formula; symmetry; observed; method; result
spinel CdSc2S4; -; band gap = 2.3 eV (spinel); PBE0; calculated band gap Eg 2.6 eV
full-Heusler Ni2HfSn; Fm-3m; -; revPBE; E_f -0.5 eV/atom